DFT results

compound	system	functional	remark	result
bare Ru(0001) surface	C atom (in C13H17HfO; bonded to 3 C and Hf; one of 2 alike) of reacted Hf(MeCp)2Me(OMe) (split into C13H17HfO (on Ru) and CH3 (on Ru)), surface concentration Γ = 0.63 nm⁻²	r2SCAN+rVV10	other products may be lower	shortest bond length C-C 1.42 Å; longest bond length C-C 1.49 Å; bond length C-Hf 2.63 Å; height above the adsorbate-free surface's top heavy atom 3.5 Å
surface of dried amorphous SiO₂, with exposed Si atoms under strain and 1.4 free OH per square nanometre	C atom (in C4F6; bonded to 2 C and F) of reacted hexafluorobutadiene (inserted into a surface Si-O bond), surface concentration Γ = 0.69 nm⁻²	r2SCAN+rVV10	one small patch, and a learned potential made the glass; the surface is metastable, as it has a lower form; other products may be lower	shortest bond length C-C 1.33 Å; longest bond length C-C 1.49 Å; bond length C-F 1.35 Å; height above the adsorbate-free surface's top heavy atom 1.4 Å
gaseous tris(isopropylcyclopentadienyl)lanthanum (La(iPrCp)3)	C atom (bonded to 3 C and La; one of 3 alike), free gas-phase molecule	r2SCAN+rVV10	-	shortest bond length C-C 1.41 Å; longest bond length C-C 1.51 Å; bond length C-La 2.84 Å
bare W(110)	C atom (bonded to 2 C and S, and to W of the surface) of intact adsorbed PhSH, coverage 0.88 per nm²	r2SCAN+rVV10	at best metastable, as a reacted form is lower	shortest bond length C-C 1.45 Å; longest bond length C-C 1.46 Å; bond length C-S 1.78 Å; bond length C-W (to the surface) 2.20 Å; height above the adsorbate-free surface's top heavy atom 2.2 Å
(110) surface of molybdenum with a 2×1 superstructure of oxygen in threefold hollows at half-monolayer coverage	C atom (in C8H10O2Ru; bonded to 3 C and Ru; one of 2 alike) of reacted tricarbonyl(2,3-dimethylbutadiene)ruthenium (split into C8H10O2Ru (on Mo and O) and CO (on Mo)), surface concentration Γ = 0.89 nm⁻²	r2SCAN+rVV10	other products may be lower	shortest bond length C-C 1.41 Å; longest bond length C-C 1.50 Å; bond length C-Ru 2.24 Å; height above the adsorbate-free surface's top heavy atom 3.1 Å
bare Ir(111) surface	C atom (in C14H17Ru; bonded to 3 C and Ru; one of 2 alike) of the adsorbed product of the step Ru(EtCp)2 → C14H17Ru* + H* (Ru(EtCp)2 dissociates at a C-H bond of an ethyl's CH3), surface concentration Γ = 0.98 nm⁻²	r2SCAN+rVV10	the product may have lower forms	shortest bond length C-C 1.42 Å; longest bond length C-C 1.48 Å; bond length C-Ru 2.17 Å; height above the adsorbate-free surface's top heavy atom 3.2 Å
gaseous 2,4-dimethyl-1,3-pentadiene (Hdmpd)	C atom (bonded to 3 C; the higher in binding energy of 2 such), free gas-phase molecule	r2SCAN+rVV10	-	shortest bond length C-C 1.34 Å; longest bond length C-C 1.50 Å
bare (10-10) face of AlN	C atom (bonded to 2 C and O, and to N of the surface) of intact adsorbed acetylacetone (enol), surface concentration Γ = 1.08 nm⁻²	r2SCAN+rVV10	at best metastable, as a reacted form is lower	shortest bond length C-C 1.50 Å; longest bond length C-C 1.53 Å; bond length C-O 1.57 Å; bond length C-N (to the surface) 1.46 Å; height above the adsorbate-free surface's top heavy atom 1.5 Å
bare Al(111) surface	C atom (in C8H10O2Ru; bonded to 3 C and Ru; one of 2 alike) of the adsorbed product of the step Ru(dmbd)(CO)3 → Ru(dmbd)(CO)2* + CO* (dmbd = 2,3-dimethylbutadiene), surface concentration Γ = 0.91 nm⁻²	r2SCAN+rVV10	the product may have lower forms	shortest bond length C-C 1.42 Å; longest bond length C-C 1.49 Å; bond length C-Ru 2.31 Å; height above the adsorbate-free surface's top heavy atom 3.6 Å
gaseous isobutene	C atom (bonded to 3 C), free gas-phase molecule	r2SCAN+rVV10	-	shortest bond length C-C 1.33 Å; longest bond length C-C 1.50 Å